First-principles data

crystal & symmetry & system & method & remark & result \\
\hline
gas-phase dissociation Ta(vinyl)F4 → Ta(vinyl)F3 + F & - & - & ωB97M-V//ωB97X-D3(BJ) & not checked against measurements & dissociation energy at 0 K 6.06 eV \\
α-cristobalite SiO2(101) with 4.9 NH2 per nm² & - & N atom (in C9H24HfN3; bonded to 2 C and Hf; accepting an H bond from N) of the adsorbed product of the step N-H* + Hf(NEtMe)4 → N-Hf(NEtMe)3* + HNEtMe, coverage 0.61 per nm² & HSE06 ΔSCF on r²SCAN+rVV10 geometries & its lab check passed, but had no case like this; one of several forms of this termination; the surface is metastable, as it has a lower form; the product may have lower forms & BE(N 1s) relative to E$_{vac}$ of the surface prior to adsorption (single-line experimental calibration) 402.07 eV \\
SnH$_{2}$(AsH$_{3}$) → SnH$_{2}$ + AsH$_{3}$ (gas phase) & - & - & PBE0-D3(BJ)//ωB97X-D3(BJ) & not checked against measurements & dissociation energy at 0 K 0.59 eV \\
bare, unpassivated amorphous InGaZnO$_{4}$ & - & surface Zn atom (bonded to 3 O, and to Cl of the adsorbate; 1.7 Å below the adsorbate-free surface's top heavy atom) beside reacted SiH2Cl2 (split into ClH2Si (on O and Zn) and Cl (on Ga)), θ = 0.86 nm⁻² & HSE06 ΔSCF on r²SCAN+rVV10 geometries & its lab check passed, but had no case like this; one small patch, and a learned potential made the glass; its calibration, in a metal, may not carry over; other products may be lower & BE(Zn 2p3/2) relative to E$_{vac}$ of the surface prior to adsorption (single-line experimental calibration) 1027.82 eV \\
V_O defect in the interface region of a-Al$_{2}$O$_{3}$ on a-InGaZn$_{4}$O$_{7}$ & - & mixed Ga/In/Zn coordination (1/1/1), 6.7 Å inside a-InGaZn$_{4}$O$_{7}$ from interface 2 & HSE06 hybrid DFT & one site in one model; the glass itself may hold the carrier; not converged with the cell's size; a lower structure may be missing; this method missed its lab check; includes rebonding & ΔQ between the relaxed geometries of charge states +2 and 0 18.7 amu^½ Å \\
Y$_{2}$O$_{3}$(111) (bixbyite, hydroxylated, bridging OH: 3.1 nm⁻²) & - & Cl atom (in ClMoO2; bonded to Mo) of the adsorbed product of the step O-H* + MoO2Cl2 → O-MoO2Cl* + HCl, θ = 0.52 nm⁻² & r²SCAN ΔSCF on r²SCAN+rVV10 geometries & not checked against measurements; the product may have lower forms; less sure, as electrons probably drifted into a level that the hole pulls down & Cl 2p3/2 XPS chemical shift referenced to the Cl atom bonded to Mo in the free MoO$_{2}$Cl$_{2}$ molecule -1.98 eV; final-state component ΔE$_{final}$ of the Cl 2p3/2 shift from Cl bonded to Mo in MoO$_{2}$Cl$_{2}$ gas -0.95 eV \\
amorphous phase of In-Ga-Zn-O with 1:1:4 cation stoichiometry & - & Ga atom (bonded to 4 O; 3.08 Å from the defect) at an O vacancy (charge +2; the missing O was bonded to 1 Ga and 3 Zn; nearest metals Zn at 2.2 Å, Zn at 2.4 Å, Ga at 2.4 Å, Zn at 2.6 Å and Ga at 3.1 Å) & r2SCAN meta-GGA & such values missed their lab check; a learned potential made the glass & gallium-71 quadrupolar coupling C_Q 31.6 MHz; asymmetry parameter η of the electric field gradient tensor 0.14 \\
the second transition state in the aqueous cleavage of the Al-Sb bond of Al(OH)2(H2O)-SbH2 (a cluster model of AlSb) by HF & - & 3 further explicit waters, etchant at 1 mol/L, a path on which the metal first binds the new group; at this point: Al-Sb breaks & ωB97M-V/SMD//B3LYP-D4 & - & WBI(Al–Sb_leaving) 0.26; IAO charge on the central Al atom 1.53 e; IAO charge on the leaving Sb -0.47 e \\
gaseous SiH(NEt2)⁺ & - & doublet, cation of: (diethylamido)hydridosilicon & ωB97X-D3(BJ) & - & zero-point energy E$_{ZP}$ 4.035 eV \\
TaSi$_{2}$ (tantalum disilicide) & P6$_{2}$22, #180 & V_Si–F complex, F with 1 Si and 1 Ta neighbors, including Si vacancy formation, chemical potentials from gaseous F$_{2}$ for F and the pure element for Si & r²SCAN+rVV10 on rescaled r²SCAN geometries & not checked against measurements & solution energy E$_{sol}$ excluding zero-point energy 0.11 eV; ZPE-corrected solution energy (ZPE from r2SCAN) 0.13 eV \\
an isolated pair of neutral N and Ga atoms & - & lowest electronic state found, the interaction energy over the bare nuclei's repulsion & scalar-relativistic r²SCAN & not checked against measurements & screening function of the repulsive pair potential at 1.5 Å -0.000241; screening function of the repulsive pair potential at 1.6 Å -0.000803 \\
lone Cu adatom on an Zr-doped Cu(111) surface (1/4 of top-layer sites substituted) & - & - & transition-state theory on r²SCAN+rVV10 & not checked against measurements; the added element's arrangement is assumed & hopping rate per path in the easiest direction at 25 °C 2.7 s⁻¹; hopping rate per path in the easiest direction at 100 °C 800 s⁻¹; hopping rate per path in the easiest direction at 250 °C 530000 s⁻¹; hopping rate per path in the easiest direction at 400 °C 1.9e+07 s⁻¹ \\
gaseous Hf(NEt2)3 & - & name: tris(diethylamido)hafnium & ωB97M-V//ωB97X-D3(BJ) & not checked against measurements & vertical ionization energy 5.16 eV; adiabatic ionisation energy to the rearranged cation 4.57 eV \\
β-Si3N4(0001) with 6.0 Si-H and 6.0 NH per nm² & - & surface N atom (bonded to 3 Si; level with the surface's top heavy atom; one of 3 alike) & r²SCAN+rVV10 & - & internuclear distance of the nitrogen-silicon bond 1.73 angstrom \\
third intermediate in the aqueous cleavage of the Si-O bond of SiF3-OSiH3 (a cluster model of SiO2) by HF & - & 3 further explicit waters, etchant at 1 mol/L, associative path; at this point: adduct & B3LYP-D4/C-PCM & - & Si–O distance to the leaving group 1.896 angstrom \\
isolated Ru adatom on Co(0001) with 25% W in the top layer & - & - & r²SCAN+rVV10 & not checked against measurements; functionals disagree on its spin; the added element's arrangement is assumed & minimum activation energy for surface diffusion by hopping 0.127 eV \\
Si dangling bond (backed by two Ge and one Si) with added S near the interface of HfO2/SiO2 on Si0.75Ge0.25(001) strained to Si & - & d = 0.6 Å from interface 4 into Si$_{0.75}$Ge$_{0.25}$, lower Si$_{0.75}$Ge$_{0.25}$(001)/SiO$_{2}$ interface & HISS & one site in one model; shallow levels aren't counted; a lower structure may be missing; the passivant also bonds to other atoms & stable charge from the valence band maximum to the conduction band minimum of Si$_{0.75}$Ge$_{0.25}$ -1 e \\
the aqueous cleavage of the Si-O bond of Si(OSiH3)3-OH (a cluster model of SiO2) by acid hydrolysis with H3O⁺ & - & 3 further explicit waters, etchant at 1 mol/L, associative path & PBE0-D3(BJ)/SMD//B3LYP-D4 & this method missed its lab check; probably too high, as the hydronium must stay beside the bond & largest free energy barrier at 25 °C measured from the reactants or any preceding minimum 81.4 kJ mol⁻¹; lg(k/s⁻¹) per bond from Eyring theory at 25 °C and c(etchant) = 1 mol/L -1.5 \\
Al$_{3}$Sc (scandium trialuminide) & Pm$\bar{3}$m, #221 & Cu3Au-type (L1_2), tensile loading in the [100] direction, zero transverse and shear stresses & r2SCAN meta-GGA & past the first instability in r2SCAN & smallest Christoffel matrix eigenvalue ρv² over all directions at 15% tensile strain 0.5 GPa; smallest Christoffel matrix eigenvalue ρv² over all directions at 25% tensile strain 7.5 GPa \\
gaseous MnI(CO) & - & name: carbonyliodomanganese & ωB97M-V//ωB97X-D3(BJ) & spin-contaminated & Mn-centred 3d character of the orbital holding the additional electron in the structurally relaxed anion 42 %; C-centred 2p character of the orbital holding the additional electron in the structurally relaxed anion 32 %; O-centred 2p character of the orbital holding the additional electron in the structurally relaxed anion 20 %; excess-electron MO fraction outside the free atoms' occupied AO shells (optimized anion) 5 %; RMS radius of the excess-electron orbital in the relaxed anion 1.6 angstrom \\
gaseous B2H6 & - & name: diborane & ωB97M-V without VV10//ωB97X-D3(BJ) & - & magnitude of the dipole moment 0.00 D \\
amorphous phase of In-Ga-Zn-O with 4:1:1 cation stoichiometry & - & Ga atom (bonded to 4 O; to 6 O without the defect; 2.14 Å from the defect) at an O vacancy holding one H (charge +1; as H on metal; the missing O was bonded to 2 In, 1 Ga and 1 Zn; nearest metals In at 2.1 Å, Ga at 2.1 Å, In at 2.2 Å, Zn at 2.4 Å and Zn at 3.4 Å) & r2SCAN meta-GGA & not checked against measurements; a learned potential made the glass; without the cell's charged background, about 0.2 eV higher per unit of positive charge; with the core hole its sign may differ & initial-state Ga 1s core-level shift (CLS) from the mean Ga binding energy in the defect-free film 0.50 eV; Ga 1s BE shift (initial state only, same atom, defective minus pristine) 0.64 eV \\
the reaction SiH3N(CH3)2* → N(CH3)2* + SiH3* on Si-terminated tetragonal MoSi2(112) & - & - & r²SCAN+rVV10//rev-vdW-DF2 & the same calculation in rev-vdW-DF2 missed its lab check & E$_{TS}$ − E$_{IS}$, with the adsorbed reactant as initial state 0.50 eV; transition-state energy relative to the gas-phase reactant -0.88 eV \\
anatase TiO2 with 1 Lu for Ti and 1 interstitial H in 8 formula units & - & lowest arrangement found, stress-free, space group Cm, the ideal anatase cell's axes a ≤ b, single domain at 0 K and fixed strain & DFT (PBEsol) & the same calculation in r2SCAN+rVV10 missed its lab check; the cell is polar, so this may be a frozen ferroelectric's response & mean static relative permittivity 58.8; static κ along the a axis 50.4; zero-frequency dielectric constant for E ∥ b 102; ε$_{c}$(0) 24.4 \\
the reaction CH2CHCH* → CHCHCH* + H* on Si-terminated C54-TiSi2(111) & - & - & harmonic transition-state theory on optB88-vdW//rev-vdW-DF2 & the same calculation in rev-vdW-DF2 missed its lab check on barriers; the surface itself rearranges & lg(k$_{fwd}$/s⁻¹) at 200 °C 6.1; lg(k$_{fwd}$/s⁻¹) at 300 °C 7.3; lg(k$_{fwd}$/s⁻¹) at 400 °C 8.1; log10 of the reverse rate constant in s⁻¹ at 300 °C, per site at unit coverages 5.9 \\
cleavage of the Ge–Si bond by aqueous F⁻ in the GeH$_{3}$-SiH$_{3}$ cluster model of SiGe & - & microsolvated by 3 additional H2O, c(etchant) = 1 mol/L, direct path without an adduct & r²SCAN-D4/SMD//B3LYP-D4 & this method missed its lab check; no saddle was found, so a constrained structure stands in for it; in ωB97M-V/SMD it lies below a neighboring minimum, so is no barrier from that side & free energy of TS1 (forming Ge-F, breaking Ge-Si) relative to isolated reactants at 25 °C 157.3 kJ mol⁻¹; G(TS2) − ΣG(isolated reactants) for the Ge–O bond-forming step at 25 °C 162.3 kJ mol⁻¹ \\
AlN(10$\bar{1}$0) with 1 ML NH$_{2}$ atop surface Al and 1 ML H atop surface N (one per site) & - & band of the rock of NH2 bonded to Al (mixed with the Al-N stretch of NH2 bonded to Al; 6 modes per cell) at the reacting site before the step N-H* + MoO2Cl2 → N-MoO2Cl* + HCl, supercell cross-section 0.9 nm² & r²SCAN+rVV10 & - & lowest harmonic frequency in the band 725 1/cm; harmonic wave number of the uppermost mode in the band 754 1/cm; harmonic IR band position for out-of-plane polarization 736 1/cm; infrared absorption wavenumber (harmonic approx., in-plane field) 730 1/cm \\
amorphous HfO2 with 6.7 OH per nm² & - & reaction O-H* + Hf(OtBu)4 → O-Hf(OtBu)3* + tBuOH (Hf(OtBu)4 = tetrakis(tert-butoxo)hafnium), 2.39 nm² cell & optB88-vdW//r²SCAN+rVV10 & not checked against measurements; includes a surface proton's move; one patch of a glass that a learned potential made & E(adsorbed products) − E(separated reactants) -2.23 eV; ΔE$_{r}$ for non-interacting reactants going to non-interacting products -1.36 eV; by-product desorption energy 0.87 eV \\
the gas-phase reaction SnF4(NMe3) → SnF4 + NMe3 & - & - & r²SCAN-D4//PBE0-D3(BJ) & not checked against measurements & enthalpy of bond dissociation at 298 K 143.9 kJ mol⁻¹ \\
ZrN (zirconium nitride) & Fm$\bar{3}$m, #225 & unsupported 0.92-nm-thick nanosheet with (100) faces, made, number of atomic layers N = 4 & PBEsol on rescaled r²SCAN geometries & this method missed its lab check on elements' work functions & Φ 2.19 eV \\
C & Fd-3m & interstitial C, charge +1, spin 1/2, about D2 symmetry, nucleus: C with 4 C at 1.51 to 1.55 Å, 2.19 Å from the atom with the most spin, mean of 4 alike & HSE06 hybrid DFT & - & principal ¹³C hyperfine coupling constant of smallest magnitude 8.85 MHz; middle principal component of the carbon-13 HFC tensor (ordered by magnitude) 9.34 MHz; A(¹³C) principal value (largest in magnitude) 11.6 MHz; core spin-polarisation contribution to the ¹³C Fermi contact term 0.28 MHz \\
α-alumina & R$\bar{3}$c, #167 & F$_\text{O}$–F$_\text{O}$ complex, charge -2, atom: Al with 3 O at 1.94 to 2.15 Å, 1.2 Å from the defect & PBEsol ΔSCF on r²SCAN geometries & such values missed their lab check, which had only other elements & ΔE$_{B}$(Al 2p) relative to the perfect crystal -1.99 eV \\